Calculated properties

Calculations on a neutral Zr vacancy (next to 2 S and 4 Se) in Zr2Sn2S3Se5 (P1) (24-atom cell, from the pure elements) with DFT (LDA) (remark: doubtful: it includes the strain energy of another functional's geometry) yield a formation enthalpy of 7.0 eV.

With r2SCAN+D4, we obtain for a neutral Sb-on-Te antisite (next to 3 Bi) in BiSbTe3 (R3m) (35-atom cell, from the pure elements) (remark: doubtful: it includes the strain energy of another functional's geometry) a formation enthalpy of 0.8 eV.

Calculations on a neutral Sn-on-Si antisite in SnGe4Si (P3m1) (54-atom cell, from the pure elements) with SevenNet-l3i5 (machine-learned potential) yield a formation enthalpy of -0.1 eV.

Calculations on a neutral Te vacancy defect in ordered ZnSe₀.₅Te₀.₅ (P4̄m2) (32-atom cell, from the pure elements) with PET-OMat-S (machine-learned potential) yield a formation enthalpy of 2.7 eV.